First-principles data

zinc blende AlN with Zn on 8.33% of the cation sites and Sn on 8.33% of the cation sites, stress-free, one quasi-random Al40Zn4Sn4N48 cell by r2SCAN+rVV10 (remark: not checked against measurements) -> a lattice parameter 4.428 Å
La/Al co-substituted Sr₅Ti₄O₁₃ (Ruddlesden-Popper phase, 1 La replacing Sr and 1 Al replacing Ti in 2 f.u.), lowest-energy ordering found, stress-free, space group C2, RP reference cell with a ≤ b by r2SCAN+rVV10 (remark: not checked against measurements) -> unit cell parameter a 3.874 Å, b 3.875 Å, unit-cell edge length c 35.852 Å, volume per formula unit 269.08 Å3, avg. ∠M–X–M (X = anion linking MX₆ octahedra) 175.3 °
ZB ZnO containing yttrium dopants on 4.17% of cation sites and compensating cation vacancies at a site fraction of 2.08%, 0 GPa, Zn₄₅Y₂O₄₈ quasirandom supercell, single configuration by r2SCAN+rVV10 (remark: not checked against measurements) -> a lattice parameter 4.547 Å
Li-Ga co-doped h-BN-like ZnO (16.7% Li, 16.7% Ga of cation sites), constrained to be planar, 0 GPa, Zn₃₂Li₈Ga₈O₄₈ quasirandom supercell, single configuration by DFT-LDA (remark: not checked against measurements) -> a lattice parameter 3.365 Å, cell parameter c 4.324 Å
W in Pm-3n, A15 structure by DFT (PBEsol) -> unit-cell parameter a 5.032 Å [lab value: a = 5.046 Å (β-W, 298 K)]
O-deficient perovskite BaZrO₃ with 1 O-site vacancy and 2 O-site N per 8 f.u., min-energy config. found, stress = 0, SG Pm, axes apc ≤ bpc ≤ cpc by r2SCAN+rVV10 (remark: not checked against measurements) -> unit cell parameter a 4.194 Å, b 4.196 Å, unit-cell edge length c 4.214 Å, volume per formula unit 74.16 Å3, avg. ∠M–X–M (X = anion linking MX₆ octahedra) 173.3 °, max(abs(α − 90°), abs(β − 90°), abs(γ − 90°)) 0.1 °
Pca2₁ Hf₀.₇₅Zr₀.₂₅O₂ with 6.25% Ge on the cation sites, 0 GPa, Hf₂₃Zr₇Ge₂O₆₄ quasirandom supercell, single configuration by DFT (PBEsol) (remark: not checked against measurements) -> a lattice parameter 5.261 Å, lattice parameter b 5.006 Å, cell parameter c 5.038 Å
Co in Fm-3m by r2SCAN meta-GGA -> unit-cell parameter a 3.511 Å [lab value: a = 3.545 Å (fcc, bulk)]